Simulation summary

crystal & case & method & remark & result \\
\hline
amorphous SiO2 with 4.1 OH groups/nm² & N atom (in a molecule with no bond to the surface; bonded to 2 C; accepting an H bond from O) of intact adsorbed pyridine, coverage 0.69 per nm² & PBEsol ΔSCF on r²SCAN+rVV10 geometries & not checked against measurements; one small patch, and a learned potential made the glass; the surface is metastable, as it has a lower form & core-level N 1s binding-energy shift (relative to N bonded to 2 C in gaseous pyridine) 0.36 eV \\
non-crystalline In–Ga–Zn oxide with [In]:[Ga]:[Zn] = 2:2:1 & O atom (bonded to 2 In and 1 Ga; 3.46 Å from the defect) at interstitial H (charge -1; as H on metal; nearest metals Ga at 1.6 Å, In at 1.9 Å, Ga at 2.7 Å, Zn at 3.1 Å and Ga at 3.2 Å) & r²SCAN & such values missed their lab check; a learned potential made the glass; usually not the lowest form at this charge & C_Q (e²qQ/h) of ¹⁷O 4.82 MHz; asymmetry parameter of the nuclear quadrupole interaction 0.36 \\
7 at.% F-doped silica glass (SiOF) modeled as Si36F8O68 & reaction Si-O + H2 → Si-H + H-O of one molecule with one Si-O bond, at one 1.62 Å bond picked for a low transition state, with the attacked Si bonded to 1 F and 3 O, and the leaving O to 2 Si at an angle of 135° to the bond & PBE0-D3(BJ) on r²SCAN+rVV10 geometries & not checked against measurements; the glass is a bond-switching model & reactant complex energy with respect to the isolated molecule and the empty glass -0.13 eV \\
SiH4 adsorbed on Ni/Si-terminated NiSi(111) precovered with 0.6 iPr-dad per nm² & 1.54 nm² cell, iPr-dad: 1,4-diisopropyl-1,4-diazabutadiene & RPBE//rev-vdW-DF2 & the same calculation in rev-vdW-DF2 missed its lab check on clean surfaces & adsorption energy (negative values indicate binding) 0.13 eV \\
H-covered InN(0001)-2×2 with N adatoms & reaction H* + H* → H2(g) (recombinative desorption) at an adatom and the nearest rest atom (N-H and In-H), 1.30 nm² cell & r²SCAN+rVV10 & - & transition-state interatomic distance of the H–H bond made in the reaction 0.91 Å; transition-state interatomic distance of the N–H bond broken in the reaction 1.50 Å; transition-state interatomic distance of the In–H bond broken in the reaction 2.71 Å; lower bound on ν_imag at the transition state 791 1/cm \\
Y-doped wurtzite AlN (8.33% of cations replaced), dopants in full columns along [0001] & stress-free, Al44Y4N48 cell, single domain & GGA-PBEsol & not checked against measurements & elastic stiffness C11 337 GPa; elastic stiffness C12 138 GPa; elastic stiffness C13 109 GPa; elastic stiffness C33 325 GPa; elastic stiffness C44 99 GPa \\
antipolar orthorhombic (Pbca) HfO2 with Lu on 6.25% of the cation sites and Nb on 6.25% of the cation sites & stress-free, one quasi-random Hf28Lu2Nb2O64 cell & HSE06 on r²SCAN+rVV10 geometries & not checked against measurements & highest occupied level relative to that of the polar Pca2_1 phase, aligned at the anions -0.13 eV; anion-aligned conduction band edge, with the polar Pca21 phase's conduction band edge as zero -0.07 eV \\
Si(100)-(2×1) passivated with one H per dimer atom (two per dimer) & etch step (*Si)SiCl3 + HCl(g) → *SiH + SiCl4(g) (HCl breaking the last Si-Si back bond; once the site has reacted with 2 HCl), 1.18 nm² cell & RPBE//r²SCAN+rVV10 & r2SCAN+rVV10 missed its lab check on barriers; a lower path may exist; other bonds change too & activation barrier relative to the adsorbed state 2.53 eV; energy of the transition state relative to the isolated reactants 2.59 eV; reverse activation energy from the adsorbed products 2.42 eV \\